DFT results

Compound, Space group, Case, observed, Theory, Remark, Static relative permittivity
Ag2 Al1 B1 Se4, I-4, -, -, r²SCAN, -, 9.4
Al1 Nb1 O6 Sr2, I4/m, -2.4% uniaxial strain along [110], "unstrained Al1 Nb1 O6 Sr2 (Fm-3m): static permittivity 25 (ceramic, microwave frequency)", r²SCAN, doubtful: the cell's symmetry or starting geometry may have kept it from a lower structure, 25.8
bixbyite Al2O3, -, -, "Al2O3 (R-3c): static permittivity 10 (substrate, at 10 GHz)", r²SCAN, -, 9.5
Ba1 O3 Zr1, I4/mcm, -, Ba1 O3 Zr1 (Pm-3m): static permittivity 39, r²SCAN+D3(BJ)-ATM, -, 50.1
ordered In0.25Al0.75Sb, Pmm2, -0.8% uniaxial strain along [100], -, r²SCAN, -, 12.6
ordered LiCl0.5Br0.5, P-4m2, at 0.5 GPa, -, r²SCAN, -, 4.5
Ra2SrSeS2, C2/c, -, -, GGA-PBEsol, -, 17.6
Lu2 O4 Sr1, Fd-3m, -, -, r²SCAN, -, 13.6
Li2 Na1 S4 Ta1, P-42m, +4.5% biaxial strain in the (001) plane, -, r²SCAN+D3(BJ), -, 3.7
Na2 Rb2 S3 Se1 Zr1, P1, on the lattice of Cs2Na2ZrS3Se, -, GGA-PBEsol, -, 7.3
ordered NaIn0.5Ga0.5S2, I-4, -, -, r²SCAN+D3(BJ), -, 7.7
MgBe2SeS2, Cc, -, -, GGA-PBEsol, -, 7.9
Ca6S5Se, C2/m, at 4 GPa, -, GGA-PBEsol, -, 10.8
NaInSe2, P-3m1, -2% biaxial strain in the (0001) plane, -, r²SCAN, -, 14.2
LuYTa2O8, P2, on the lattice of LaYTa2O8, -, GGA-PBEsol, -, 28.8
K3Na3Sb2AsH3, R3, -, -, r²SCAN, -, 12.5
ordered AgPbBr0.5Cl2.5, Cm, -, -, r²SCAN, -, 13.2
NiAs-type BaO, -, "+2.4% uniaxial strain along [1-100], other dimensions held", unstrained BaO (cubic): static permittivity 34 (at 1 MHz), SG4, -, 32.4
RbPtO6Br, P312, on the lattice of RbPtO6I, -, r²SCAN, -, 9.3
CdZn7Se2Te6, Pmm2, +1.6% biaxial strain in the (010) plane, -, GGA-PBEsol, doubtful, 12.0
Hf3TiO8, C2/m, -2.4% biaxial strain in the (001) plane, -, r²SCAN+D3(BJ), -, 46.7
Ra2MgCaSe4, P2/m, on the lattice of Ba2MgCaSe4, -, r²SCAN, -, 14.7
TlTeS, P1, +2.25% biaxial strain in the (001) plane, -, r²SCAN, doubtful, 23.0
ordered ThNBr0.75Cl0.25, I4mm, -, -, GGA-PBEsol, -, 21.8